DFT results

bare m-HfO2(-111) surface, Si atom (in C3H9Si; bonded to 3 C, and to O of the surface) of the adsorbed product of the step SiMe3(NMe2) → SiMe3* + NMe2*, coverage 0.76 per nm²; HSE06 ΔSCF on r2SCAN+rVV10 geometries (remark: its lab check passed, but had no case like this; the product may have lower forms); Si 2p3/2 core ionization energy (relative to the vacuum level of the surface with no adsorbate, calibrated using one experimental peak): 106.10 eV
interstitially O-doped Σ9 (114)[1-10] symmetric tilt GB of bcc W, one O atom per 0.21 nm² of boundary, pulled along its normal at 0 K with the lateral lattice held, 34-site bicrystal 4.5 Å across at its narrowest with boundaries 13 Å apart; DFT (PBEsol) (remark: not checked against measurements; a rearranged structure's, as its atoms slid first; usually a few % past an instability); peak normal stress σ_max in an ab initio tensile test: 29.5 GPa
hydroxylated α-cristobalite SiO2(101) (single silanols, 4.9 OH/nm²), band of the scissor of NH2 bonded to Mo (one mode per cell) at the reacting site after the step O-MoCl4* + NH3 → O-MoCl3(NH2)* + HCl (earlier: MoCl5 binds at O-H and loses Cl as HCl), 1.6 nm² cell; rev-vdW-DF2 (remark: not checked against measurements; the product may have lower forms); infrared intensity I⊥ (per cell, field perpendicular to the surface plane): 0.2 km/mol
extra Al atom in amorphous SiOₓ with x = 1.5, mean over cells' lowest sites; PBEsol on r2SCAN geometries (remark: not checked against measurements; the glass is a bond-switching model; inside a band); (+3/+1) level relative to the valence band maximum: -0.44 eV
2H-molybdenum disulphide in P63/mmc, No. 194, F replacing S, 2H polytype, at the measured lattice, charge +1, atom: S with 3 Mo at 2.38 to 2.41 Å, 4.2 Å from the defect; DFT (r2SCAN); ground-state Bader charge of S: -0.60 e; Δq_Bader(S) relative to the pristine bulk: 0.03 e
ZrO2 in the tetragonal P42/nmc structure with Mg replacing 3.12% of the cations, charge-balanced by vacancies on 1.56% of the O sites, clamped to the polar phase's (111) plane at -2% biaxial strain, in its own lowest orientation, one quasi-random Zr31MgO63 cell; DFT (PBEsol) (remark: the same calculation in r2SCAN+rVV10 missed its lab check); total energy difference with respect to the Pca2_1 ferroelectric film: -3.6 meV per formula unit
breaking of the Ge-O bond in a cluster model of GeO2, GeCl(OH)2-OGeH3, by aqueous H2O2 along a pathway that preserves the latter's O-O bond, 3 further explicit waters, etchant at 1 mol/L, associative path; PBE0-D3(BJ)/SMD//B3LYP-D4 (remark: this method missed its lab check; the change with temperature is unreliable); log10 of the reaction rate per bond in 1/s from the Eyring equation at 80 °C with 1 M etchant: 3.7
cleavage of the AuCl–C2H4 bond in gas-phase AuCl(C2H4); B2GP-PLYP-D3(BJ)//ωB97X-D3(BJ) (remark: not checked against measurements); 0 K bond dissociation energy: 2.19 eV
splitting of chemisorbed CH3N(CH3)CH2CHN(CH2)CH3 into adsorbed CH3N(CH3)CH2CHN(CH2)CH2 and a hydrogen adatom on Si-terminated NiSi2(111); RPBE//rev-vdW-DF2 (remark: not checked against measurements); energy change of the surface reaction, each species adsorbed on its own: -0.30 eV
vacant O site in amorphous In–Ga–Zn oxide (In:Ga:Zn = 5:1:3); DD-PBE0 + transition-state theory with r2SCAN prefactors (remark: a learned potential made the glass; not checked against measurements); sample-to-sample σ of the diffusion activation energy Ea(D), charge +2, temperature range 100–400 °C: 0.23 eV
amorphous In-Ga-Zn oxide (In:Ga:Zn = 1:1:2), In atom (bonded to 5 O; 3.90 Å from the defect) at interstitial H (charge -1; as H on metal; nearest metals Zn at 1.7 Å, Zn at 1.7 Å, Zn at 2.7 Å, In at 2.9 Å and Zn at 3.0 Å); LAK on r2SCAN geometries (remark: such values missed their lab check, which had only other elements; a learned potential made the glass; usually not the lowest form at this charge); C_Q (e²qQ/h) of ¹¹⁵In: 219 MHz
bare Mo(110), inhibitor layer of CF3COOH (bound by CF3COOH → C2OF3* + O* + ½ H2), 1.54 nm² cell; optB88-vdW//r2SCAN+rVV10 (remark: r2SCAN+rVV10 missed its lab check on layers' densities and losses; the first product reacted further); θ_sat, until sites run out or further molecules gain over 2.0 eV less than the first: 3.9 molecules per nm²
HfSiO4 in the amorphous state, one triplet O2 molecule; rev-vdW-DF2 on r2SCAN+rVV10 geometries (remark: not checked against measurements; a learned potential made the glass; the search can miss sites where the gas takes an electron or reacts; in some cells the energy may include a settling of the glass); median percolation barrier for permeation through 5 glass cells, each measured from the free gas: 1.50 eV; median diffusion barrier over 5 cells (highest point on the lowest-barrier path through the glass, relative to the lowest-energy site): 1.53 eV
gas-phase dissociative ionization e⁻ + CH2(SiMe3)2 → (CH3)3SiCHSi(CH3)3⁺ (rearranged) + H + 2 e⁻, parent molecule: bis(trimethylsilyl)methane; PBE0-D3(BJ)//ωB97X-D3(BJ) (remark: not checked against measurements); thermochemical threshold at 0 K: 9.98 eV
4H-silicon carbide, complex of a C vacancy defect and F replacing C, 4H polytype, charge 0, spin 1/2, on the quasi-cubic site of C and the quasi-cubic site of C, about C1 symmetry, nucleus: Si with 4 C at 1.88 to 1.92 Å, 3.11 Å from the atom with the most spin; hybrid DFT (HSE06); site spin magnetisation (Voronoi-cell integration): 0.014 electrons; site-projected net spin of s character (PAW sphere): 0.006 electrons; integrated p spin density inside the atomic PAW sphere: 0.004 electrons
a-InGaZnO4 (low density, 5.53 g/cc), O atom (bonded to 1 Ga and 2 Zn; 2.75 Å from the defect) at an O vacancy holding one H (charge +1; as H on metal; the missing O was bonded to 2 In and 1 Zn; nearest metals In at 1.9 Å, In at 2.0 Å, In at 3.2 Å, Zn at 3.4 Å and In at 3.4 Å); LAK on r2SCAN geometries (remark: such values missed their lab check; a learned potential made the glass; includes a lasting rearrangement of the glass); ¹⁷O C_Q: 4.03 MHz
SnBr → Sn + Br (gas phase); r2SCAN-D4//ωB97X-D3(BJ) (remark: not checked against measurements; an atom's spin-orbit lowering may be too small); 0 K bond dissociation energy: 3.48 eV
neutral S atom interacting with a neutral Ni atom in vacuum, lowest electronic state found, classical scattering by the repulsive part of the potential, by centre-of-mass energy; scalar-relativistic PBE0 (remark: not checked against measurements); elastic momentum-transfer cross section Qm at 100 eV: 2.85 Å²; elastic momentum-transfer cross section Qm at 300 eV: 1.75 Å²; elastic momentum-transfer cross section Qm at 1000 eV: 0.920 Å²; elastic momentum-transfer cross section Qm at 3000 eV: 0.433 Å²
(2×1)-reconstructed Si(001) slab with the remaining surface sites capped by H atoms, reaction F* + H* → HF(g) (recombinative desorption) at the two atoms of one dimer (Si-F and Si-H), 2.36 nm² cell; HSE06-D3(BJ)//r2SCAN+rVV10 (remark: not checked against measurements); E(separated products) − E(initial state): 3.06 eV; reaction energy (to the adsorbed products, before desorption): 2.77 eV; energy required to desorb the gaseous product: 0.29 eV
gas-phase ion-pair formation e⁻ + MeNO2 → NO2⁻ + CH3⁺ + e⁻, parent molecule: nitromethane; ωB97M-V//ωB97X-D3(BJ) (remark: not checked against measurements); thermochemical threshold at 0 K: 10.04 eV
gas-phase reaction AlH2I → AlI + H2; transition-state theory on PBE0-D3(BJ) with Lindemann falloff (remark: the same calculation in ωB97M-V missed its lab check on main-group rates); common logarithm of the gas-phase rate coefficient in s⁻¹ at 300 °C, N2 pressure 100 Pa: -14.1
amorphous Al2O3 with 7.2 F/nm², reaction Al* + F* + Al(CH3)3(g) → Al(CH3)* + AlF(CH3)2(g) at a top Al atom (originally bonded to 2 O and 2 F), 1.11 nm² cell; rev-vdW-DF2//r2SCAN+rVV10 (remark: not checked against measurements; one patch of a glass that a learned potential made; the surface is metastable, as it has a lower form); ΔE of ligand uptake: -0.31 eV
Mo(N(CH3)2)4 adsorbed on Si-terminated hexagonal MoSi2(10-11); RPBE//rev-vdW-DF2 (remark: the same calculation in rev-vdW-DF2 missed its lab check); adsorption energy E_ads (negative = bound): 0.35 eV; ΔE_form (ref. Mo(s), CH4(g), NH3(g), H2(g)): 11.29 eV
gas-phase DEA pathway from InH2(NiPr2) to the fragment anion NiPr2⁻ and its neutral counterpart InH2; PBE0-D3(BJ)//ωB97X-D3(BJ) (remark: not checked against measurements); thermochemical threshold at 0 K: 1.89 eV